{"compound": "orthorhombic PtSiZr", "space_group": "Pnma, no. 62", "system": "-3% biaxial strain in the (001) plane", "method": "DFT (PBEsol)", "lowest optical phonon frequency at Γ (imaginary shown as negative) [cm^-1]": 92.24}
{"compound": "2H-Se2W", "system": "+3% biaxial strain in the (0001) plane", "method": "PBE+D3(BJ)", "lowest optical phonon frequency at Γ (imaginary shown as negative) [cm^-1]": 24.39}
{"compound": "monoclinic Ba3P4Pb3S16", "space_group": "C2/m, no. 12", "method": "PET-OMat-S (machine-learned potential)", "lowest optical phonon frequency at Γ (imaginary shown as negative) [cm^-1]": -67.38}
{"compound": "tetragonal BiSbSnTe4", "space_group": "I-4m2, no. 119", "method": "DFT (LDA)", "lowest optical phonon frequency at Γ (imaginary shown as negative) [cm^-1]": -76.29}
{"compound": "rhombohedral BGaP2", "space_group": "R3m, no. 160", "method": "DFT (LDA)", "lowest optical phonon frequency at Γ (imaginary shown as negative) [cm^-1]": 120.9}
{"compound": "monoclinic GaInS2", "space_group": "Pm, no. 6", "method": "PET-MAD-S 1.6+D3(BJ) (machine-learned potential)", "lowest optical phonon frequency at Γ (imaginary shown as negative) [cm^-1]": 55.50}
{"compound": "GdTlSeTe", "space_group": "R3m", "method": "MACE-MPA-0 (machine-learned potential)", "lowest optical phonon frequency at Γ (imaginary shown as negative) [cm^-1]": 37.00}
{"compound": "h-NSc", "method": "DFT (PBEsol)", "lowest optical phonon frequency at Γ (imaginary shown as negative) [cm^-1]": 240.8}
{"compound": "FeSe", "system": "free-standing 2D crystal, -1.5% biaxial strain in its plane", "method": "PET-OMat-S (machine-learned potential)", "lowest optical phonon frequency at Γ (imaginary shown as negative) [cm^-1]": 137.0}
{"compound": "orthorhombic Ga2GeMgN4", "space_group": "Pmm2, no. 25", "method": "DFT (PBEsol)", "lowest optical phonon frequency at Γ (imaginary shown as negative) [cm^-1]": 137.9}
{"compound": "hexagonal CSi", "space_group": "P63/mmc, no. 194", "system": "at 4 GPa", "method": "GFN1-xTB (tight binding)", "lowest optical phonon frequency at Γ (imaginary shown as negative) [cm^-1]": 73.86}
{"compound": "rhombohedral CPbSnTe", "space_group": "R3m, no. 160", "method": "DFT (LDA)", "lowest optical phonon frequency at Γ (imaginary shown as negative) [cm^-1]": 30.34}
{"compound": "cubic BiN2SbSr6", "space_group": "Fm-3m, no. 225", "method": "DFT (PBE)", "lowest optical phonon frequency at Γ (imaginary shown as negative) [cm^-1]": 31.77}
{"compound": "hexagonal GaInSeTe", "space_group": "P-6m2, no. 187", "system": "+0.5% biaxial strain in the (0001) plane", "method": "PET-OMat-S+D3(BJ) (machine-learned potential)", "lowest optical phonon frequency at Γ (imaginary shown as negative) [cm^-1]": 17.45}
{"compound": "tetragonal AgInO", "space_group": "P4/mmm, no. 123", "method": "SevenNet-0 (machine-learned potential)", "remark": "doubtful: it relaxed to a cell whose proportions differ from the given one's by over 8%", "lowest optical phonon frequency at Γ (imaginary shown as negative) [cm^-1]": -44.85}
{"compound": "tetragonal CdKSb", "space_group": "P4/nmm, no. 129", "system": "+3% biaxial strain in the (001) plane, other dimensions held", "method": "PET-OMat-S (machine-learned potential)", "lowest optical phonon frequency at Γ (imaginary shown as negative) [cm^-1]": 44.38}
{"compound": "B2 MoW", "system": "-4.5% uniaxial strain along [111]", "method": "DFT (PBE)", "lowest optical phonon frequency at Γ (imaginary shown as negative) [cm^-1]": 173.6}
{"compound": "Sc3Y2GaN6", "space_group": "R3", "method": "DFT (PBE)", "lowest optical phonon frequency at Γ (imaginary shown as negative) [cm^-1]": 121.3, "mean high-frequency relative permittivity": 6.903, "n_avg (long-wavelength limit, mean over directions)": 2.627, "refractive index difference n_e − n_o": 0.148}
{"compound": "tetragonal Br4K2Pt", "space_group": "P4/mmm, no. 123", "system": "+1.6% biaxial strain in the (001) plane", "method": "PET-OMat-S (machine-learned potential)", "lowest optical phonon frequency at Γ (imaginary shown as negative) [cm^-1]": 38.54}
{"compound": "tetragonal CuLaOS", "space_group": "P4/nmm, no. 129", "system": "+0.5% biaxial strain in the (110) plane", "method": "DFT (PBE)", "lowest optical phonon frequency at Γ (imaginary shown as negative) [cm^-1]": 58.19, "mean high-frequency relative permittivity": 7.356, "n_avg (long-wavelength limit, mean over directions)": 2.712}
{"compound": "orthorhombic CsGaOS", "space_group": "Pmm2, no. 25", "method": "MACE-MPA-0 (machine-learned potential)", "lowest optical phonon frequency at Γ (imaginary shown as negative) [cm^-1]": 28.49}
{"compound": "rhombohedral GeMgN2", "space_group": "R3m, no. 160", "system": "+1% biaxial strain in the (0001) plane", "method": "PET-OMAD-S (machine-learned potential)", "lowest optical phonon frequency at Γ (imaginary shown as negative) [cm^-1]": 147.8}
{"compound": "MoSSe", "system": "free-standing 2D crystal, +2% biaxial strain in its plane", "method": "DFT (r2SCAN)", "lowest optical phonon frequency at Γ (imaginary shown as negative) [cm^-1]": 126.4}
{"compound": "orthorhombic CCoMnS", "space_group": "Pmn21, no. 31", "method": "MACE-MPA-0 (machine-learned potential)", "remark": "doubtful: it relaxed to a cell whose proportions differ from the given one's by over 8%", "lowest optical phonon frequency at Γ (imaginary shown as negative) [cm^-1]": 34.53}